{"formula": "L12-ordered CoPt3", "case": "Nb on the Co site, 11.1% Nb-doped", "xc": "HSE06 hybrid DFT", "N(E) within ~0.4 eV of EF [states/eV per atom]": 0.538, "spin polarization near the Fermi level [%]": 0.27, "net μ_spin per cell [Bohr magnetons]": 27.23, "largest local spin magnetic moment μ_spin [Bohr magnetons]": 2.537}
{"formula": "InBi", "sg": "P4/nmm", "xc": "DFT (PBEsol)", "N(E) within ~0.4 eV of EF [states/eV per atom]": 0.367}
{"formula": "Pd2In3", "sg": "P-3m1", "case": "Y on the Pd site, 8.33% Y-doped", "xc": "optB88-vdW", "N(E) within ~0.4 eV of EF [states/eV per atom]": 0.353}
{"formula": "V4CrMn", "sg": "P4/mmm", "case": "neutral Cr-on-V antisite (next to 4 Cr, 1 Mn and 9 V), 24-atom cell", "xc": "r2SCAN+rVV10", "N(E) within ~0.4 eV of EF [states/eV per atom]": 0.799}
{"formula": "YMn4Si2", "sg": "Cmmm", "case": "neutral Mn-on-Si antisite defect, supercell of 28 atoms", "xc": "DFT (PBEsol)", "N(E) within ~0.4 eV of EF [states/eV per atom]": 0.782}
{"formula": "Y3Zn2Ga4", "sg": "C2/m", "case": "Cd on the Ga site (next to 2 Ga and 1 Zn), 1 in every 12 substituted", "xc": "r2SCAN+rVV10", "N(E) within ~0.4 eV of EF [states/eV per atom]": 0.456}
{"formula": "CuS2 (copper disulphide)", "sg": "R-3m", "xc": "DFT (PBEsol)", "N(E) within ~0.4 eV of EF [states/eV per atom]": 0.385}
{"formula": "Sr2CuNi3Sb4", "sg": "P-4m2", "case": "neutral C interstitial, 30-atom cell", "xc": "HSE06 hybrid DFT", "N(E) within ~0.4 eV of EF [states/eV per atom]": 0.341}